When a Ga atom (neighbours O at 1.86, 1.89 and 1.91 Å; H at 1.63 Å; nearest metal Zn at 2.69 Å; 1.63 Å from the defect) at an O vacancy holding one H (charge -1; as H on metal; the missing O was bonded to 1 In, 1 Ga and 1 Zn; nearest metals In at 1.5 Å, Ga at 1.7 Å, Zn at 1.9 Å, Zn at 3.4 Å and Zn at 3.4 Å) in amorphous InGaZnO4 with a low mass density of 5.24 g cm⁻³ is calculated with LAK on r²SCAN geometries (remark: such values missed their lab check; a learned potential made the glass; metals trap two of the electrons, and in HSE06 such forms are almost never as stable as charge +1), the ⁷¹Ga quadrupolar coupling constant C_Q is 30.6 MHz and the electric field gradient asymmetry parameter is 0.34.